We ran Boltzmann equation in r2SCAN, with H's mass set to 16 on PrGeH in Cmcm, orthorhombic (temperature: 300, mass of: H, mass: 16.0) (remark: without scattering by electrons; metallic, and in good metals electrons carry most of the heat; the lattice part leaves out scattering by electrons, so may be too high) and found that its lattice thermal conductivity along b at 300 K by the Boltzmann equation in r2SCAN, with one element's mass changed is 5.62 W/(m K) and its lattice thermal conductivity along c at 300 K by the Boltzmann equation in r2SCAN, with one element's mass changed is 10.98 W/(m K).

We ran Boltzmann equation in r2SCAN, with Cd's mass set to 65.4 on Sn3Fe2CdCu6S12 in I-4, tetragonal (temperature: 300, mass of: Cd, mass: 65.4) (remark: without scattering by spins) and found that its lattice thermal conductivity along b at 300 K by the Boltzmann equation in r2SCAN, with one element's mass changed is 6.43 W/(m K) and its lattice thermal conductivity along c at 300 K by the Boltzmann equation in r2SCAN, with one element's mass changed is 5.36 W/(m K).

When Ti2Ce5O12 in C2/m, monoclinic (temperature: 300, mass of: Ti, mass: 140.0) is calculated with Boltzmann equation in r2SCAN, with Ti's mass set to 140 (remark: without scattering by electrons or spins; metallic, and in good metals electrons carry most of the heat; the lattice part leaves out scattering by electrons, so may be too high), the lattice thermal conductivity along b at 300 K by the Boltzmann equation in r2SCAN, with one element's mass changed is 4.76 W/(m K) and the lattice thermal conductivity along c at 300 K by the Boltzmann equation in r2SCAN, with one element's mass changed is 3.26 W/(m K).

When PtSe2 in P-3m1 (temperature: 300, mass of: Pt, mass: 106.4) is calculated with Boltzmann equation in r2SCAN+rVV10, with Pt's mass set to 106.4 (remark: without scattering by electrons), the lattice thermal conductivity along b at 300 K by the Boltzmann equation in r2SCAN, with one element's mass changed is 55.39 W/(m K) and the lattice thermal conductivity along c at 300 K by the Boltzmann equation in r2SCAN, with one element's mass changed is 3.77 W/(m K).

When wolframite WNiO4 (temperature: 300, mass of: W, mass: 59.0) is calculated with Boltzmann equation in r2SCAN, with W's mass set to 59 (remark: without scattering by spins), the lattice thermal conductivity along b at 300 K by the Boltzmann equation in r2SCAN, with one element's mass changed is 8.62 W/(m K) and the lattice thermal conductivity along c at 300 K by the Boltzmann equation in r2SCAN, with one element's mass changed is 14.25 W/(m K).

When V2InO5 in C2/c, monoclinic (temperature: 300, grain: 50, mass of: In, mass: 51.0) is calculated with Boltzmann equation in r2SCAN, with In's mass set to 51 (remark: without scattering by electrons or spins), the lattice thermal conductivity along b at 300 K by the Boltzmann equation in r2SCAN, with one element's mass changed is 9.23 W/(m K), the lattice thermal conductivity along c at 300 K by the Boltzmann equation in r2SCAN, with one element's mass changed is 8.64 W/(m K) and the mean lattice thermal conductivity in grains of 50 nm at 300 K by the Boltzmann equation in r2SCAN, with one element's mass changed is 5.35 W/(m K).

We ran Boltzmann equation in r2SCAN, with Mg's mass set to 61 on YbMg2Bi2 in P-3m1 (temperature: 300, mass of: Mg, mass: 61.0) (remark: without scattering by electrons) and found that its lattice thermal conductivity along b at 300 K by the Boltzmann equation in r2SCAN, with one element's mass changed is 2.57 W/(m K) and its lattice thermal conductivity along c at 300 K by the Boltzmann equation in r2SCAN, with one element's mass changed is 3.37 W/(m K).

When pyrochlore In2Mn2O7 (temperature: 300, mass of: In, mass: 29.0) is calculated with Boltzmann equation in r2SCAN, with In's mass set to 29 (remark: without scattering by spins), the lattice thermal conductivity along b at 300 K by the Boltzmann equation in r2SCAN, with one element's mass changed is 4.80 W/(m K) and the lattice thermal conductivity along c at 300 K by the Boltzmann equation in r2SCAN, with one element's mass changed is 4.80 W/(m K).

We ran Boltzmann equation in r2SCAN, with Hg's mass set to 65 on stannite HgCu2GeTe4 in I-42m, tetragonal (temperature: 300, mass of: Hg, mass: 65.0) (remark: without scattering by electrons) and found that its lattice thermal conductivity along b at 300 K by the Boltzmann equation in r2SCAN, with one element's mass changed is 4.86 W/(m K) and its lattice thermal conductivity along c at 300 K by the Boltzmann equation in r2SCAN, with one element's mass changed is 3.87 W/(m K).

We ran Boltzmann equation in r2SCAN+rVV10, with Cd's mass set to 65.4 on Ga4MnCdS8 in P-4, tetragonal (temperature: 300, mass of: Cd, mass: 65.4) (remark: without scattering by spins) and found that its lattice thermal conductivity along b at 300 K by the Boltzmann equation in r2SCAN, with one element's mass changed is 8.14 W/(m K) and its lattice thermal conductivity along c at 300 K by the Boltzmann equation in r2SCAN, with one element's mass changed is 10.83 W/(m K).

When HfMnLiSe4 in Imma, orthorhombic (temperature: 300, mass of: Hf, mass: 54.9) is calculated with Boltzmann equation in r2SCAN, with Hf's mass set to 54.9 (remark: without scattering by spins), the lattice thermal conductivity along b at 300 K by the Boltzmann equation in r2SCAN, with one element's mass changed is 3.13 W/(m K) and the lattice thermal conductivity along c at 300 K by the Boltzmann equation in r2SCAN, with one element's mass changed is 1.45 W/(m K).

When CoMgSrN2 in C2/m, monoclinic (temperature: 300, mass of: Mg, mass: 40.1) is calculated with Boltzmann equation in r2SCAN, with Mg's mass set to 40.1 (remark: without scattering by spins), the lattice thermal conductivity along b at 300 K by the Boltzmann equation in r2SCAN, with one element's mass changed is 7.24 W/(m K) and the lattice thermal conductivity along c at 300 K by the Boltzmann equation in r2SCAN, with one element's mass changed is 7.08 W/(m K).

When permingeatite (Cu3SbSe4) (temperature: 300, mass of: Se, mass: 127.6) is calculated with Boltzmann equation in r2SCAN+rVV10, with Se's mass set to 127.6 (remark: without scattering by electrons), the lattice thermal conductivity along b at 300 K by the Boltzmann equation in r2SCAN, with one element's mass changed is 5.39 W/(m K) and the lattice thermal conductivity along c at 300 K by the Boltzmann equation in r2SCAN, with one element's mass changed is 4.27 W/(m K).

When Cd3MnTe4 in Pmm2 (temperature: 300, mass of: Cd, mass: 24.3) is calculated with Boltzmann equation in r2SCAN, with Cd's mass set to 24.3 (remark: without scattering by spins), the lattice thermal conductivity along b at 300 K by the Boltzmann equation in r2SCAN, with one element's mass changed is 8.34 W/(m K) and the lattice thermal conductivity along c at 300 K by the Boltzmann equation in r2SCAN, with one element's mass changed is 8.77 W/(m K).

When Mn2SrP2 in I4/mmm, tetragonal (temperature: 300, mass of: Sr, mass: 137.3) is calculated with Boltzmann equation in r2SCAN, with Sr's mass set to 137.3 (remark: without scattering by spins), the lattice thermal conductivity along b at 300 K by the Boltzmann equation in r2SCAN, with one element's mass changed is 5.48 W/(m K) and the lattice thermal conductivity along c at 300 K by the Boltzmann equation in r2SCAN, with one element's mass changed is 2.55 W/(m K).

When GdS2 in P2_1/c, monoclinic (temperature: 300, mass of: Gd, mass: 32.1) is calculated with Boltzmann equation in r2SCAN, with Gd's mass set to 32.1 (remark: without scattering by spins), the lattice thermal conductivity along b at 300 K by the Boltzmann equation in r2SCAN, with one element's mass changed is 4.90 W/(m K) and the lattice thermal conductivity along c at 300 K by the Boltzmann equation in r2SCAN, with one element's mass changed is 4.27 W/(m K).